Simulation summary

Compound & Space group & System & Method & Remark & Formation energy with the Fermi level at midgap [eV] \\
\hline
Cu2In2SeS3 & C2 & F on S's site, site 4c at 0.25 0.74 0.72, in the growth that favours it most & r²SCAN with HSE06 band edges & further charges may be stable & 0.93 \\
SnHg2Rb2Te4 & C2/m, No. 12 & In-on-Sn substitution, in the growth environment that most promotes this defect & r²SCAN+rVV10 with HSE06 band edges & further charges may be stable & 0.63 \\
24R-silicon carbide & - & B-on-C substitution, under growth conditions most conducive to the defect, on the 3a site at (0, 0, 0.24) & r²SCAN with HSE06 band edges & - & 1.60 \\
wurtzite gallium phosphide & P63mc, No. 186 & Mg-on-Ga substitution, in the growth environment that most promotes this defect & r²SCAN with HSE06 band edges & - & 0.31 \\